Calculated properties

Task: estimate the r2SCAN+rVV10 result for tetragonal CsNi$_{25}$Sn$_{5}$Te$_{10}$ (P4/m).
Answer: atomic volume 20.5 Å^3/atom

Q: What does DFT (r2SCAN) give for tetragonal TiNiPd (P4/nmm)?
A: The magnetic moment is 0.00 Bohr magnetons per atom.

Task: estimate the DFT (r2SCAN) result for cubic HfNi$_{5}$ (F-43m).
Answer: current spin polarisation (positive for majority spin) 17 %, minimum plasma frequency over all directions 2.84 eV, maximum directional plasma frequency ω$_{p}$,max 2.84 eV, ρλ figure of merit 16.8 10⁻¹⁶ Ω m², resistivity times electron mean free path along the axis where the product is smallest 16.8 10⁻¹⁶ Ω m² and resistivity–mean free path product along the least favorable axis 16.8 10⁻¹⁶ Ω m²

Task: estimate the DFT (r2SCAN) result for the (20-1) surface plane of monoclinic NiCu$_{11}$Ge$_{4}$ (P2$_{1}$/m) (spin polarisation off).
Answer: surface energy γ 1.12 J/m2